Crystal	Space group	Case	Functional	Remark	Result
CdO	-	(10-10) slab, t ≈ 13 Å, outermost O atoms replaced with S	GGA-PBEsol	-	mean distance to the nearest neighbour 2.203 Å; height between the outermost atoms 11.81 Å; distance from a replaced site to the nearest atom of the rest of the film 2.427 Å
Ta5Mo2	-	(0001) film, about 13 Å thick ({111} on the underlying cubic axes), with Nb for the outermost Ta	GGA-PBEsol	-	mean distance to the nearest neighbour 2.666 Å; height between the outermost atoms 11.59 Å; distance from a replaced site to the nearest atom of the rest of the film 2.584 Å
Cd4HgS4Se	R3m	(11-20) surface, 8.3 Å film	HSE	-	mean distance to the nearest neighbour 2.497 Å; distance between the film's outermost nuclei 7.012 Å; shortest distance between two atoms 2.465 Å
NaLaSe2	R-3m, #166	(10-10) face, 12.5 Å thick	HSE	-	mean distance to the nearest neighbour 2.862 Å; distance between the film's outermost nuclei 11.35 Å; shortest distance between two atoms 2.690 Å
Hf6AgSb2	-	(10-10) slab, ~13 Å thick, indexed on the ordered crystal's axes, outermost Hf replaced by Zr	GGA-PBEsol	-	mean distance to the nearest neighbour 2.833 Å; height between the outermost atoms 11.58 Å; distance from a replaced site to the nearest atom of the rest of the film 2.952 Å
Co2PtNi3	R-3m	(0001) surface, 18.5 Å film	r²SCAN	-	mean distance to the nearest neighbour 2.490 Å; distance between the film's outermost nuclei 16.70 Å; shortest distance between two atoms 2.469 Å
Ta3NbV	C2/m, #12	(010) face, 4.5 Å thick	r²SCAN	-	mean distance to the nearest neighbour 2.591 Å; distance between the film's outermost nuclei 2.439 Å; shortest distance between two atoms 2.517 Å
RuPt2Ni2Al5	P4mm, #99	(110) face, 8.5 Å thick	r²SCAN	-	mean distance to the nearest neighbour 2.494 Å; distance between the film's outermost nuclei 6.475 Å; shortest distance between two atoms 2.361 Å
V3W3Cr2	Immm, #71	(010) face, 10.7 Å thick	r²SCAN	-	mean distance to the nearest neighbour 2.541 Å; distance between the film's outermost nuclei 8.617 Å; shortest distance between two atoms 2.463 Å
SrSnS2	P21/m	(010) surface, 8.3 Å film	GGA-PBEsol	-	mean distance to the nearest neighbour 2.691 Å; distance between the film's outermost nuclei 7.618 Å; shortest distance between two atoms 2.551 Å
Co3Pt	I4/mmm	(100) surface, 3.6 Å film	GGA-PBEsol	-	mean distance to the nearest neighbour 2.383 Å; distance between the film's outermost nuclei 2.325 Å; shortest distance between two atoms 2.347 Å
CaMgCu	Pbcm, #57	(100) face, 5.7 Å thick	GGA-PBEsol	-	mean distance to the nearest neighbour 2.794 Å; distance between the film's outermost nuclei 3.799 Å; shortest distance between two atoms 2.723 Å
Sc2Fe3Al	P63/mmc	(10-10) surface, 12.9 Å film	GGA-PBEsol	-	mean distance to the nearest neighbour 2.502 Å; distance between the film's outermost nuclei 11.52 Å; shortest distance between two atoms 2.205 Å
HfCuGe2	P4/nmm	(100) surface, 7.5 Å film	r²SCAN	-	mean distance to the nearest neighbour 2.530 Å; distance between the film's outermost nuclei 5.990 Å; shortest distance between two atoms 2.334 Å
Ca2ScPd3	-	(101) slab, ~10 Å thick, indexed on the ordered crystal's axes, outermost Ca replaced by Li	GGA-PBEsol	-	mean distance to the nearest neighbour 2.709 Å; height between the outermost atoms 8.194 Å; distance from a replaced site to the nearest atom of the rest of the film 2.614 Å
Pb5STe4	C2/m	(010) surface, 9.0 Å film	HSE	-	mean distance to the nearest neighbour 2.949 Å; distance between the film's outermost nuclei 7.270 Å; shortest distance between two atoms 2.727 Å
Li2CdSb	Fm-3m	(110) surface, 9.5 Å film	r²SCAN	-	mean distance to the nearest neighbour 2.934 Å; distance between the film's outermost nuclei 7.763 Å; shortest distance between two atoms 2.923 Å
VMnRuCo	F-43m	(110) surface, 8.2 Å film	r²SCAN	doubtful	mean distance to the nearest neighbour 2.472 Å; distance between the film's outermost nuclei 6.660 Å; shortest distance between two atoms 2.427 Å
ScZr3In3	P6_3/m, #176	(0001) face, 4.9 Å thick	r²SCAN	-	mean distance to the nearest neighbour 3.046 Å; distance between the film's outermost nuclei 2.692 Å; shortest distance between two atoms 3.002 Å
VNiGa2	P4/mmm, #123	(110) face, 3.8 Å thick	r²SCAN	-	mean distance to the nearest neighbour 2.443 Å; distance between the film's outermost nuclei 2.103 Å; shortest distance between two atoms 2.438 Å
YScIn2N4	P2_1/m, #11	(010) face, 5.0 Å thick	HSE	-	mean distance to the nearest neighbour 2.075 Å; distance between the film's outermost nuclei 3.698 Å; shortest distance between two atoms 2.013 Å
Mg2GeO4	Fddd	(001) surface, 13.5 Å film	HSE	-	mean distance to the nearest neighbour 1.820 Å; distance between the film's outermost nuclei 12.29 Å; shortest distance between two atoms 1.741 Å
B2 ScPt	Pm-3m	(110) surface, 6.9 Å film	r²SCAN	-	mean distance to the nearest neighbour 2.766 Å; distance between the film's outermost nuclei 4.661 Å; shortest distance between two atoms 2.683 Å
Zr2NbAg	P4/mmm, #123	(110) face, 4.8 Å thick	r²SCAN	-	mean distance to the nearest neighbour 2.771 Å; distance between the film's outermost nuclei 2.529 Å; shortest distance between two atoms 2.730 Å